Calculated properties

[a mean-field microkinetic model on RPBE//rev-vdW-DF2 (worse than guessing on published processes)] thermal ALD of CuAl on Al/Cu-terminated η2-CuAl(001) (axes b < c < a) from Cu(dmap)2, then Al(CH3)2Cl, then H2, doses: 10 Pa for 2 s then 100 Pa for 10 s then 100 Pa for 10 s, with 5 s purges, dmap: 1-dimethylamino-2-propoxide (remark: this model missed its lab check; growth from the precursor alone may be false; the precursor already loosens a ligand as it lands; the model has no sink for the precursor's carbon, so any that stays limits growth; saturation is unsure, as dense layers rebuild the surface; unlimited, CVD-like growth from an endless supply of gas, off the film's composition, with solid C favoured): net Al gain per ALD cycle at a substrate temperature of 200 °C = 0.060 atoms/nm², net Cu gain per ALD cycle at a substrate temperature of 200 °C = 1.7 atoms/nm², net Al gain per ALD cycle at a substrate temperature of 300 °C = 26 atoms/nm², net Cu gain per ALD cycle at a substrate temperature of 300 °C = 77 atoms/nm², net Al gain per ALD cycle at a substrate temperature of 400 °C = 550 atoms/nm², net Cu gain per ALD cycle at a substrate temperature of 400 °C = 3100 atoms/nm²
[HSE] ordered Hf0.5Zr0.5O2 (space group Pc, monoclinic), Sr_Hf, total magnetic moment 1 μB for q = +1 and 0 μB for q = 0 (remark: the same atoms are lower as another defect): ΔQ (+1/0) = 2.83 amu^½ Å, maximum atomic displacement between charge states +1 and 0 = 0.26 angstrom
[HSE] rhombohedral AlLaO3, nearest-neighbor Ca_La–V_O pair, charge-state-specific ground-state geometry (remark: rough, as the host's stress is far from linear; not checked against measurements): V_rel (q = +1, EF = VBM) = -2.5 Å³, trace of the relaxation volume tensor for q = +1, EF at the CBM = -3.9 Å³, strain derivative of the defect formation energy, dE_f/dε, for biaxial tension in the (001) plane, q = +1, EF at the VBM = 46 meV/%, strain derivative of the defect formation energy for uniaxial stress along [100] (tensile strain positive), charge state +1, EF at the VBM, minimum over defect orientations = -14 meV/%, max. dE_f/dε over orientations (uniaxial stress ∥ [100], tensile ε > 0, q = +1, EF = E_VBM) = 22 meV/%
[rev-vdW-DF2//r²SCAN+rVV10] otherwise H-covered cubic SiC(001)-2×1 (3C polytype), reaction SiH2Cl2(g) → SiH2Cl* + Cl* (dissociative adsorption) at the two atoms of one dimer (bare Si and bare Si), in-plane supercell area 1.52 nm² (remark: not checked against measurements): precursor-state adsorption energy before reaction (negative = bound) = -0.48 eV, reaction energy ΔE, separated reactants → product = -2.69 eV
[HISS] nitrogen-vacancy–oxygen complex near the interface of Si3N4-capped polar GaN, a-Si3N4/GaN(000-1) N-face, interface 2, 1.4 Å into the a-Si3N4 (remark: one site in one model; shallow levels aren't counted): thermodynamically stable charge state for EF at the GaN valence band maximum = 1 e, stable charge state at the CBM of GaN = -1 e
[rev-vdW-DF2] clean Si(111) 2×2 adatom reconstruction, band of the antisymmetric Ge-H stretch of GeH3 bonded to Si (4 modes per cell) at the reacting site after the step Ge2H6(g) → GeH3* + GeH3* (at an adatom and the nearest rest atom (bare Si and bare Si)), 1.5 nm² per periodic cell (remark: the product may have lower forms): avg. bond length (stretching bonds) = 1.543 angstrom
[r²SCAN+rVV10//rev-vdW-DF2] *CH3C(CH3)CH3 → *CH3C(CH2)CH3 + *H on the Al/Ru-terminated RuAl(110) facet (remark: the same calculation in rev-vdW-DF2 missed its lab check; the slab's lower magnetic state isn't used): Ea from the adsorbed reactant = 0.01 eV
[PBE0-D3(BJ)//ωB97X-D3(BJ)] gas-phase negative ion formation via e⁻ + GaCl2(NiPr2) → GaCl(NiPr2)⁻ + Cl (remark: not checked against measurements): thermodynamic threshold (T = 0 K) = 2.12 eV
[r²SCAN+rVV10] isolated Zr adatom on single-layer MoSe2 (remark: the adatom is metastable, as it's lower once it enters or rearranges the surface): adatom–Se bond length (shortest) at the most stable site = 2.58 angstrom, height above the topmost atom of the clean surface at the most stable adsorption site = 1.72 angstrom, Bader charge q in the most favorable site = 1.06 e, absolute value of the Hirshfeld-projected spin moment on the adatom, most stable site = 2.02 μB
[r²SCAN-D4//ωB97X-D3(BJ) (ωB97X-V for some structures)] reactant complex of the gas-phase abstraction Ru(chd)(CO)3 + Br → Ru(cyclo[CH2CHCHCHCHCH])(CO)3 + HBr, doublet; chd: 1,3-cyclohexadiene (remark: not checked against measurements): enthalpy change from the free reactants at 298 K = -105.8 kJ mol⁻¹
[HSE06 on r²SCAN+rVV10 geometries] Pca2₁ ZrO2, (101) film, 0% biaxial strain, homogeneous switching via Pbcm with O crossing the cation planes (remark: not checked against measurements): energy barrier to polarisation reversal, ΔEb = 170.3 meV per formula unit
[a mean-field microkinetic model on RPBE//rev-vdW-DF2 (worse than guessing on published processes)] thermal-mode ALD Ir on Ir(100) (precursor: Ir(CH2CHCH2)3, co-reactant: HCOOH), doses: 10 Pa for 2 s then 100 Pa for 10 s, with 5 s purges (remark: this model missed its lab check; the model has no sink for the precursor's carbon, so any that stays limits growth; no growth of Ir, with solid C favoured; that may be false, as this functional puts deposition too far uphill): net Ir gain per ALD cycle at a substrate temperature of 100 °C = 0.00 atoms/nm²
[r²SCAN on r²SCAN+rVV10 geometries] amorphous SiO2 with 4.1 OH per nm², C atom (in C2H7O2Si; bonded to 3 H and Si) of the adsorbed product of the step O-SiMe(OMe)2* + H2O → O-SiMe(OH)(OMe)* + MeOH (earlier: SiMe(OMe)3 binds at O-H and loses OMe as MeOH), coverage 0.69 per nm² (remark: one small patch, and a learned potential made the glass; the surface is metastable, as it has a lower form; the product may have lower forms): ground-state QTAIM charge of C = -0.81 e, final-state Bader charge of C, including the core-hole charge = -1.41 e, ΔN_Bader of the adsorbate (core-hole state minus ground state, overestimates charge transfer) = 0.08
[optB86b-vdW on r²SCAN geometries] TaTiN2 (space group I41/amd, tetragonal), vanadium replacing Ta, alloy with ordered site occupancies (remark: not checked against measurements): defect formation energy of dissolved V, chemical potentials fixed by bulk V and bulk Ta = 0.03 eV
[PBE0-D3(BJ)//ωB97X-D3(BJ)] gaseous Ru(CO)(tBu-dad), name: carbonyl(1,4-di-tert-butyl-1,4-diazabutadiene)ruthenium (remark: not checked against measurements): first VDE of the corresponding monoanion = 1.36 eV
[r²SCAN] amorphous In-Ga oxide (In:Ga = 1:5), O atom (bonded to 1 In and 2 Ga; 3.15 Å from the defect) at an O vacancy holding one H (charge +1; as H on metal; the missing O was bonded to 1 In and 2 Ga; nearest metals Ga at 1.9 Å, Ga at 2.1 Å, In at 2.2 Å, Ga at 3.6 Å and Ga at 3.6 Å) (remark: not checked against measurements; a learned potential made the glass; without the cell's charged background, about 0.2 eV higher per unit of positive charge; with the core hole its sign may differ): initial-state O 1s core-level binding energy shift relative to the O average in the defect-free film = -0.75 eV, initial-state O 1s core-level shift (CLS) from the same atom's binding energy in the pristine structure = -0.01 eV